crystal  functional  remark  result
Y₂₃.₆Si₆.₅Ta₆.₂O₆₃.₈ glass  r2SCAN+rVV10  a learned potential made the glass  density 5.364 g/cm³; Young's modulus 101 GPa; mean coordination of the cations 5.94; mean bond length 2.166 Å; formation energy -3.57 eV/atom
Al₂₈.₉Si₈.₅Lu₅.₁O₃₆.₂N₂₁.₃ glass  r2SCAN+rVV10  a learned potential made the glass  density 4.039 g/cm³; Young's modulus 173 GPa; mean coordination of the cations 4.44; mean bond length 1.886 Å; formation energy -2.49 eV/atom
amorphous Al62Si32Zr6 oxide  r2SCAN+rVV10  a learned potential made the glass  density 2.928 g/cm³; Young's modulus 112 GPa; mean coordination of the cations 4.41; mean bond length 1.779 Å; formation energy -3.12 eV/atom
Zr₂₆.₁Y₉.₇O₅₉.₁N₅.₁ glass  r2SCAN+rVV10  a learned potential made the glass  density 5.263 g/cm³; Young's modulus 124 GPa; mean coordination of the cations 6.25; mean bond length 2.178 Å; formation energy -3.52 eV/atom
indium-antimony-selenium glass (15 at.% In, 10 at.% Sb and 75 at.% Se)  r2SCAN+rVV10  a learned potential made the glass  density 4.988 g/cm³; Young's modulus 20.6 GPa; mean bond length 2.604 Å; formation energy -0.210 eV/atom
Zr₁₅.₃Hf₉Ti₉O₆₆.₇ glass  r2SCAN+rVV10  a learned potential made the glass  density 6.159 g/cm³; Young's modulus 136 GPa; mean coordination of the cations 6.30; mean bond length 2.079 Å; formation energy -3.58 eV/atom
germanium-silicon-arsenic-tellurium-selenium glass (5 at.% Ge, 13 at.% Si, 27 at.% As, 28.6 at.% Te and 26.4 at.% Se)  a learned potential  -  density 4.328 g/cm³; number density 30.71 atoms/nm³; mean coordination 2.658
germanium-tellurium-selenium glass (42 at.% Ge, 29 at.% Te and 29 at.% Se)  r2SCAN+rVV10  a learned potential made the glass  density 4.992 g/cm³; Young's modulus 23.4 GPa; mean coordination 2.84; mean bond length 2.564 Å; formation energy -0.0543 eV/atom
Zn₃₄.₇Al₁₂.₂O₅₃.₁ glass  r2SCAN+rVV10  a learned potential made the glass  density 4.787 g/cm³; Young's modulus 96.2 GPa; mean coordination of the cations 4.14; mean bond length 1.931 Å; formation energy -2.04 eV/atom
amorphous Ti52Hf36Al12 oxide  r2SCAN+rVV10  a learned potential made the glass  density 5.975 g/cm³; Young's modulus 134 GPa; mean coordination of the cations 5.82; mean bond length 1.997 Å; formation energy -3.44 eV/atom
amorphous Si56Ca32Al12 oxide  r2SCAN+rVV10  a learned potential made the glass  density 2.664 g/cm³; Young's modulus 71.1 GPa; mean coordination of the cations 4.70; mean bond length 1.970 Å; formation energy -3.15 eV/atom
Hf₁₉.₈Y₁₆.₂O₆₄ glass  r2SCAN+rVV10  a learned potential made the glass  density 7.702 g/cm³; Young's modulus 132 GPa; mean coordination of the cations 6.48; mean bond length 2.201 Å; formation energy -3.81 eV/atom